Calculated properties

[PBE0-D3(BJ)/SMD//B3LYP-D4] attack of H3PO4(aq) that breaks the Si–N bond of Si(NH2)2(OH)-NHSiH3 (a cluster representing silicon nitride), associative attack at 1 molar etchant, with 4 more water molecules included explicitly (remark: this method missed its lab check; the change with temperature is unreliable; probably overstates the barrier, as another protonated group would leave first; ωB97M-V's Si-N barriers are far below those from measured etch rates): log10 of the Eyring rate per bond in s⁻¹ (80 °C, 1 mol/L of etchant) = 7.5, log10 of the Eyring rate per bond in s⁻¹ (160 °C, 1 mol/L of etchant) = 8.5
[LC-ωPBE-D3(BJ)/SMD//B3LYP-D4] cleavage of the Sn–O bond by aqueous OH⁻ in the Sn(OH)-OSnOH cluster model of SnO, explicit solvation by 3 extra waters, 1 molar etchant, hydrolytic mechanism (remark: this method missed its lab check; the change with temperature is unreliable; rough, as its top isn't a saddle; the metal has fewer neighbors than in many solids, so may react far more easily than its film; the metal may hold too few waters; ωB97M-V's barriers on metals are below measured ones; forms with a further bridge, which can be much lower, were left out): log10 of the Eyring rate per bond in s⁻¹ (80 °C, 1 mol/L of etchant) = 8.6
[r2SCAN-D4/SMD//B3LYP-D4] aqueous cleavage of the Hf-O bond of Hf(OH)3-OY(OH)2(H2O) (a cluster model of doped or mixed HfO2) by acid hydrolysis with H3O⁺, explicit solvation by 3 extra waters, 1 molar etchant, hydrolytic mechanism (remark: this method missed its lab check; the change with temperature is unreliable; the metal has fewer neighbors than in many solids, so may react far more easily than its film; the metal may hold too few waters; ωB97M-V's barriers on metals are below measured ones; forms with a further bridge, which can be much lower, were left out): log10 of the Eyring rate per bond in s⁻¹ (80 °C, 1 mol/L of etchant) = 6.5, log10 of the Eyring rate per bond in s⁻¹ (160 °C, 1 mol/L of etchant) = 7.7
[LC-ωPBE-D3(BJ)/SMD//B3LYP-D4] hydrolysis of the Zr-O bond of Zr(OSiH3)2(OH)-OSiH3 under acidic conditions with H3O⁺ in aqueous solution (cluster model of a silicate of Zr), explicit solvation by 3 extra waters, 1 molar etchant, hydrolytic mechanism (remark: this method missed its lab check; the change with temperature is unreliable; the metal has fewer neighbors than in many solids, so may react far more easily than its film; the metal may hold too few waters; ωB97M-V's barriers on metals are below measured ones; forms with a further bridge, which can be much lower, were left out): log10 of the Eyring rate per bond in s⁻¹ (80 °C, 1 mol/L of etchant) = 6.1, log10 of the Eyring rate per bond in s⁻¹ (160 °C, 1 mol/L of etchant) = 7.5
[PBE0-D3(BJ)/SMD//B3LYP-D4] H3PO4-mediated Si–N bond hydrolysis in SiF3–N(CH3)SiH3 (SiCN cluster model) in water, associative attack at 1 molar etchant, with 3 more water molecules included explicitly (remark: this method missed its lab check; the change with temperature is unreliable; ωB97M-V's Si-N barriers are far below those from measured etch rates): log10 of the Eyring rate per bond in s⁻¹ (80 °C, 1 mol/L of etchant) = 5.7, log10 of the Eyring rate per bond in s⁻¹ (160 °C, 1 mol/L of etchant) = 5.4
[ωB97M-V/C-PCM//B3LYP-D4] the aqueous cleavage of the V-O bond of VO(OH)2-OVO(OH)2 (a cluster model of V2O5) by F⁻, 3 further explicit waters, etchant at 1 mol/L, a path on which the metal first binds the new group (remark: this method missed its lab check; the change with temperature is unreliable; the vibrations don't confirm a saddle; the metal has fewer neighbors than in many solids, so may react far more easily than its film; the metal may hold too few waters; ωB97M-V's barriers on metals are below measured ones; forms with a further bridge, which can be much lower, were left out): log10 of the Eyring rate per bond in s⁻¹ (80 °C, 1 mol/L of etchant) = 5.0
[LC-ωPBE-D3(BJ)/SMD//B3LYP-D4] Ti–N bond cleavage in TiF3-NH2 (a cluster model of an oxidized titanium nitride surface) by OH⁻ in aqueous solution, explicit solvation by 3 extra waters, 1 molar etchant, hydrolytic mechanism (remark: this method missed its lab check; the change with temperature is unreliable; the metal has fewer neighbors than in many solids, so may react far more easily than its film; the metal may hold too few waters; ωB97M-V's barriers on metals are below measured ones): log10 of the Eyring rate per bond in s⁻¹ (80 °C, 1 mol/L of etchant) = 8.1
[r2SCAN-D4/SMD//B3LYP-D4] aqueous-phase scission of the indium–nitrogen bond in In(OH)F(H2O)-NHIn(OH)2(H2O) (a molecular model for InN) by H3PO4, pathway with the entering group first bound to the metal, at 1 M etchant with 3 more explicit waters (remark: this method missed its lab check; the change with temperature is unreliable; the metal has fewer neighbors than in many solids, so may react far more easily than its film; the metal may hold too few waters; ωB97M-V's barriers on metals are below measured ones; forms with a further bridge, which can be much lower, were left out): log10 of the Eyring rate per bond in s⁻¹ (80 °C, 1 mol/L of etchant) = 1.7, log10 of the Eyring rate per bond in s⁻¹ (160 °C, 1 mol/L of etchant) = 3.6
[LC-ωPBE-D3(BJ)/SMD//B3LYP-D4] cleavage of the Si–O bond by aqueous HF2⁻ in the SiF3-OSiH3 cluster model of SiO2, 1 explicit waters beyond the reactants, c(etchant) = 1 mol/L, associative (remark: this method missed its lab check; the change with temperature is unreliable; with so few waters the barrier may be far off): log10 of the Eyring rate per bond in s⁻¹ (80 °C, 1 mol/L of etchant) = 6.8
[LC-ωPBE-D3(BJ)/SMD//B3LYP-D4] the aqueous cleavage of the Sc-N bond of Sc(OH)2(H2O)-NHSc(OH)2(H2O) (a cluster model of ScN) by acid hydrolysis with H3O⁺, 3 further explicit waters, etchant at 1 mol/L, hydrolysis (remark: this method missed its lab check; the change with temperature is unreliable; the metal has fewer neighbors than in many solids, so may react far more easily than its film; the metal may hold too few waters; ωB97M-V's barriers on metals are below measured ones; forms with a further bridge, which can be much lower, were left out): log10 of the Eyring rate per bond in s⁻¹ (80 °C, 1 mol/L of etchant) = 4.7, log10 of the Eyring rate per bond in s⁻¹ (160 °C, 1 mol/L of etchant) = 6.0
[LC-ωPBE-D3(BJ)/SMD//B3LYP-D4] aqueous oxidation of the Si-B bond of SiF3-BH3⁻ (a cluster model of boron-doped silicon) by peracetic acid, stepwise oxidation mechanism, 3 additional explicit waters, etchant concentration 1 mol/L (remark: this method missed its lab check; the change with temperature is unreliable): log10 of the Eyring rate per bond in s⁻¹ (80 °C, 1 mol/L of etchant) = -8.1
[ωB97M-V/C-PCM//B3LYP-D4] the aqueous cleavage of the Ti-O bond of Ti(OH)3-OTi(OH)3 (a cluster model of TiO2) by water, no further explicit waters, etchant at 1 mol/L, hydrolysis (remark: this method missed its lab check; the change with temperature is unreliable; the metal has fewer neighbors than in many solids, so may react far more easily than its film; the metal may hold too few waters; ωB97M-V's barriers on metals are below measured ones; forms with a further bridge, which can be much lower, were left out): log10 of the Eyring rate per bond in s⁻¹ (80 °C, in pure water) = 5.4, log10 of the Eyring rate per bond in s⁻¹ (160 °C, in pure water) = 5.9
[ωB97M-V/C-PCM//B3LYP-D4] aqueous cleavage of the Si-O bond of SiF-O at a corner of the prism Si6O9, on the edge between its two triangles, whose other corners bear H (a cluster model of SiO2) by water (helped by H3PO4), associative attack at 1 molar etchant, with 3 more water molecules included explicitly (remark: this method missed its lab check; the change with temperature is unreliable): log10 of the Eyring rate per bond in s⁻¹ (80 °C, 1 mol/L of etchant) = 0.6, log10 of the Eyring rate per bond in s⁻¹ (160 °C, 1 mol/L of etchant) = 0.9
[LC-ωPBE-D3(BJ)/SMD//B3LYP-D4] Si-C bond scission in Si(OSiH3)2(OH)-CH3 (low-k SiCOH cluster model) by aqueous F⁻ in the presence of NH4⁺, explicit solvation by 3 extra waters, 1 molar etchant in preassociated form, direct channel, not via an adduct (remark: this method missed its lab check; the change with temperature is unreliable): log10 of the Eyring rate per bond in s⁻¹ (80 °C, 1 mol/L of preassociated etchant) = -16.0
[DLPNO-CCSD(T)/CBS//B3LYP-D4 plus ωB97M-V/SMD solvation] aqueous-phase Si–O bond-breaking reaction between H3PO4 and Si(OH)3-OH, associative attack at 1 molar etchant, with 2 more water molecules included explicitly (remark: this method missed its lab check; the change with temperature is unreliable): log10 of the Eyring rate per bond in s⁻¹ (80 °C, 1 mol/L of etchant) = 2.1, log10 of the Eyring rate per bond in s⁻¹ (160 °C, 1 mol/L of etchant) = 2.2
[ωB97M-V/C-PCM//B3LYP-D4] Si–Ge bond cleavage in SiH(OH)2-GeH3 (SiGe cluster model) by HF2⁻ and NH4⁺ in aqueous solution, with 3 extra water molecules treated explicitly, 1 mol L⁻¹ preassembled etchant, via an associative pathway (remark: this method missed its lab check; the change with temperature is unreliable; ωB97M-V's barriers for Ge and SiGe are far above those from measured etch rates): log10 of the Eyring rate per bond in s⁻¹ (80 °C, 1 mol/L of preassociated etchant) = 2.2